## Al₂Se₅ [I4/m, No. 87], ε = +2% along [100], all other strain components zero
GGA-PBEsol results
static dielectric constant: 20.0

## strontium monoxide (SrO) [P6₃mc, No. 186]
GGA-PBEsol results
static dielectric constant: 7.1
measured: SrO (Fm-3m): static permittivity 13.3 (273 K, at 2 MHz)